Simulation summary

When Mn2Ag2AsS6(110) (space group #12) (5.1 Å thick) is calculated with DFT (LDA) (remark: not the ground state; doubtful: it includes the strain energy of another functional's geometry), the γ_surf is 0.7 J m⁻².
We ran GAM on a two-dimensional structure of zinc tetracyanidoborate and found that its electron affinity is 4.3 eV.
We ran vdW-DF-C09 on the point defect Vac_V^0 in Nb2VMo intermetallic (space group #216) (32-atom cell, chemical potentials of the pure elements) (remark: doubtful: it includes the strain energy of another functional's geometry) and found that its E_f is 3.3 eV.
We ran DFT-r2SCAN on the point defect V_O^0 in Ba2ScHfO6 (barium scandium hafnium oxide) (space group #225) (30-atom cell, chemical potentials of the pure elements) and found that its E_f is 0.4 eV.
We ran DFT-r2SCAN on the (11-20) face of Ni2AgAl3 intermetallic (space group #156) (4.2 Å thick) and found that its γ_surf is 1.5 J m⁻².
When the (100) face of TiV2N (titanium vanadium nitride) (space group #129) (4.5 Å thick) is calculated with DFT-HSE06, the E_vac − E_F is 3.5 eV.
When the (110) surface of Au3Cu2Ge (space group P4/mmm) (6.6 Å film) is calculated with r2SCAN+SOC, the near-Fermi-level density of states (DOS, window half-width ≈ 0.2 eV) is 0.393 states/eV per atom.
When the (001) face of MgIn4Ga4 intermetallic (space group #139) (9.4 Å thick) is calculated with DFT-HSE06, the calculated energy gap is 0.0 eV.
We ran optB88-vdW on Se substituting for B in Rh2NiInB (space group P2/m) (1 in 6) (remark: doubtful: it includes the strain energy of another functional's geometry) and found that its substitutional energy is 2.6 eV.
We ran r2SCAN+SOC on ordered Hf1.5Ti0.5Pd (space group #99) and found that its near-Fermi-level density of states (DOS, window half-width ≈ 0.2 eV) is 0.609 states/eV per atom.
We ran MACE-MPA-0 (machine-learned potential) on a neutral Sn vacancy (site 1 of 3) in Sn3Ge13 (space group Cm) (48-atom cell, Sn-rich) and found that its E_f is -0.4 eV.
We ran DFT-HSE06 on a neutral Mg vacancy (next to 4 Mg and 4 Pt) in Mg5Pt2 (space group P-1) (28-atom cell) and found that its near-Fermi-level density of states (DOS, window half-width ≈ 0.4 eV) is 0.311 states/eV per atom.
When Li2SnS2Se (space group #36) is calculated with DFT-PBEsol, the direction-averaged hole mass m_h (harmonic mean) is 0.682 mₑ.
When the (11-20) face of ZrNiCuAl intermetallic (space group #187) (6.2 Å thick) is calculated with EAM (force field), the γ_surf is 1.4 J m⁻².
When Hf2ZrPt2Se10 (hafnium zirconium platinum selenide) (space group #8) is calculated with HSE06+D3, the theoretical density is 7.370 g cm⁻³, the average nearest-neighbor distance ⟨d_NN⟩ is 2.573 Å, the unit cell dimension a is 14.19 Å, the unit-cell parameter b is 3.720 Å, the unit-cell edge length c is 13.90 Å and the lattice parameter β (conventional cell) is 90.11 degrees.
We ran DFT-PBEsol on Ba7SrGe4As8 (space group #1) and found that its strong-absorption onset (α = 10 μm⁻¹) is 1.244 eV, its R at 589 nm is 40.12 %, its refractive index at a wavelength of 589 nm is 3.569, its optical constant k at λ = 589 nm is 1.723, its refractive index at a wavelength of 193 nm is 1.211 and its optical constant k at λ = 193 nm is 1.986.